First-principles data

crystal	space group	case	method	result
orthorhombic Mo2WNbSe8	Imm2	neutral Mo_Se (site 4 of 4), 24 atoms per supercell	r²SCAN	density of states N(E) averaged over approximately E_F ± 0.4 eV 0.144 states/eV per atom
hexagonal tungsten carbide	P-6m2	Sc_W, substitution level 1/18	HSE	density of states N(E) averaged over approximately E_F ± 0.4 eV 0.215 states/eV per atom
tetragonal GaZnPdRh	P4mm	neutral Rh_Ga, 32 atoms per supercell	GGA-PBEsol	density of states N(E) averaged over approximately E_F ± 0.4 eV 0.371 states/eV per atom
monoclinic TiZr6C7	C2/m	-	r²SCAN	density of states N(E) averaged over approximately E_F ± 0.4 eV 0.144 states/eV per atom
hexagonal GaNi2Ca	P63/mmc	-	r²SCAN	density of states N(E) averaged over approximately E_F ± 0.4 eV 0.592 states/eV per atom
TiCo2Ni3Al4	P4mm	-	r²SCAN	density of states N(E) averaged over approximately E_F ± 0.4 eV 0.625 states/eV per atom
tetragonal SnCuCa	P4/nmm	-	DFT-LDA	density of states N(E) averaged over approximately E_F ± 0.4 eV 0.486 states/eV per atom
trigonal Ti2CN	P3m1	vanadium dopant on a Ti site (site 6 of 6), substitution level 1/24	GGA-PBEsol	density of states N(E) averaged over approximately E_F ± 0.4 eV 0.312 states/eV per atom; near-E_F spin polarization 1.57 %; maximum spin magnetic moment on a single atom 0.809 μ_B
trigonal CV2	P-3m1	-	optPBE-vdW	density of states N(E) averaged over approximately E_F ± 0.4 eV 0.645 states/eV per atom
MgAu6Ag	P-6m2	neutral H interstitial, 24-atom cell	HSE	density of states N(E) averaged over approximately E_F ± 0.4 eV 0.247 states/eV per atom
CaF2-type platinum dialuminide	-	-	MGGAC	density of states N(E) averaged over approximately E_F ± 0.4 eV 0.384 states/eV per atom
orthorhombic Zr3SiN	Cmcm	-	HISS	density of states N(E) averaged over approximately E_F ± 0.4 eV 0.343 states/eV per atom
tetragonal AlPt6Mg	P4/mmm	neutral Mg_Pt (next to 4 Al and 8 Pt), 32 atoms per supercell	MS-PBEl	density of states N(E) averaged over approximately E_F ± 0.4 eV 0.605 states/eV per atom
Cr3Si-type PtNb3	-	Cr_Pt, substitution level 1/8	r²SCAN	density of states N(E) averaged over approximately E_F ± 0.4 eV 0.928 states/eV per atom
orthorhombic Pt2ZrMg3	Pmc21	neutral v_Mg (next to 8 Mg, 5 Pt and 2 Zr), 24 atoms per supercell	v2-sregTM	density of states N(E) averaged over approximately E_F ± 0.4 eV 0.538 states/eV per atom
tetragonal Zn2Pd4Ca	I4/mmm	-	optB88-vdW	density of states N(E) averaged over approximately E_F ± 0.4 eV 0.388 states/eV per atom